{"compound": "Q³ α-cristobalite SiO2(101) surface (4.9 SiOH nm⁻²)", "system": "band of the rock of CH3 bonded to C (mixed with the rock of CH2 bonded to C and O; the highest in wavenumber of 3 such; one mode per cell) at the reacting site after the step O-H* + SiMe3(OEt) → O-SiMe2(OEt)* + CH4, in-plane cell area of 1.6 nm²", "method": "r2SCAN+rVV10", "remark": "the product may have lower forms", "proportion of the band due to the named motion [%]": 42}